When tetragonal ordered Al0.5Ga0.5 (P4/mmm, no. 123) (external pressure of 2 GPa) is calculated with DFT (LDA), the DOS within ~0.2 eV of E_F is 0.361 states/eV per atom and the Fermi-surface average of v_F is 15.22 10⁵ m/s.
We ran DFT-PBE on monoclinic AlO4Ta (C2/m, no. 12) (-1.5% uniaxial strain parallel to [010]) and found that its theoretical smallest direct gap is 4.423 eV.